First-principles data

KSScSe (R3m, #160) by r2SCAN -> compression modulus 49 GPa